Simulation summary

According to r²SCAN, an extra Bi atom in hydrogenated amorphous silicon carbonitride (SiCN:H) with 39% H (charge +3, mean over cells' lowest sites) (remark: the glass is a bond-switching model) has a Bader charge of Bi of 1.47 e and a net spin moment of 0 μB.
According to r²SCAN, an extra Bi atom in amorphous Al2O3 (charge +2, mean over cells' lowest sites) (remark: a learned potential made the glass) has a Bader charge of Bi of 1.36 e and a net spin moment of 1 μB.